{"formula": "rhombohedral NpAcN3", "sg": "R-3c, rhombohedral", "xc": "r2SCAN", "total magnetic moment per atom [μB/atom]": 0.00}
{"formula": "PdZnAl4", "sg": "I41/amd", "xc": "r2SCAN", "volume-specific absorption cross-section σ_abs/V of a small sphere in H₂O (400–700 nm) [μm²/μm³]": 13, "volume-specific absorption cross-section σ_abs/V of a small sphere in H₂O (700–1350 nm) [μm²/μm³]": 6.2}
{"formula": "Rh4Si3P", "sg": "Pm", "xc": "r2SCAN", "intensity reflection coefficient at 450 nm [%]": 48, "intensity reflection coefficient at 550 nm [%]": 47, "intensity reflection coefficient at 633 nm [%]": 45, "intensity reflection coefficient at 650 nm [%]": 45}
{"formula": "tetragonal Fe8V", "sg": "I4/mmm, tetragonal", "xc": "r2SCAN", "volume-specific absorption cross-section σ_abs/V of a small sphere in H₂O (400–700 nm) [μm²/μm³]": 12, "volume-specific absorption cross-section σ_abs/V of a small sphere in H₂O (700–1350 nm) [μm²/μm³]": 5.1}
{"formula": "La3Pt2Ag2Ge4", "sg": "Immm", "xc": "r2SCAN", "stiffness coefficient c11 [GPa]": 123, "stiffness coefficient c12 [GPa]": 61.7, "stiffness coefficient c13 [GPa]": 69.8, "stiffness coefficient c22 [GPa]": 165, "stiffness coefficient c23 [GPa]": 91.8, "stiffness coefficient c33 [GPa]": 156}
{"formula": "monoclinic AgInO5S", "sg": "C2/c, monoclinic", "xc": "r2SCAN", "atomic volume [Å3/atom]": 13.3}
{"formula": "Sr3Au4Sb4", "sg": "Immm", "xc": "r²SCAN+rVV10", "volume-specific absorption cross-section σ_abs/V of a small sphere in H₂O (400–700 nm) [μm²/μm³]": 16, "volume-specific absorption cross-section σ_abs/V of a small sphere in H₂O (700–1350 nm) [μm²/μm³]": 8.8}
{"formula": "trigonal Pd2MgLaGe2", "sg": "P-3m1, trigonal", "xc": "r2SCAN", "bandwidth of hyperbolic dispersion [eV]": 0.00, "average interband ε₂ between 800 and 2500 nm": 25}
{"formula": "SrGe(PO4)2", "sg": "C2/c", "xc": "r2SCAN", "shear modulus [GPa]": 57.2, "tensile modulus [GPa]": 140, "Poisson ratio (ν)": 0.23, "mass density [g/cm³]": 3.95, "incompressibility K [GPa]": 74.4, "A^U": 0.93}
{"formula": "Tl2HgPuSe4", "sg": "P2/m", "xc": "r²SCAN+rVV10", "enthalpy of formation [eV/atom]": -0.80}
{"formula": "orthorhombic PtNi5", "sg": "Cmmm, orthorhombic", "xc": "r2SCAN", "on-site magnetic moment m_Pt [μB]": 0.34}
{"formula": "trigonal RuCu2Ba3O9", "sg": "P-3m1, trigonal", "xc": "r2SCAN", "nearest-neighbour Ru–O distance [Å]": 1.92, "nearest-neighbour Cu–O distance [Å]": 1.94, "nearest-neighbour Ba–O distance [Å]": 2.80}